Simulation summary

## As2 Co1 (P-1), neutral As vacancy (V(As)) (site 2 of 2), 36-atom simulation cell
DFT (PBEsol) results
remark: doubtful: the moment doesn't fit the electron count, so bands are partly filled on this k-mesh
net magnetic moment of the simulation cell (spin only): 0.549 μ_B
largest atomic spin magnetic moment: 0.250 μ_B

## Mg5ZnO6 (C2/m), N substituting for O (next to 5 Mg and 1 Zn), 8.33% N
DFT (PBE) results
net magnetic moment of the simulation cell (spin only): 0.999 μ_B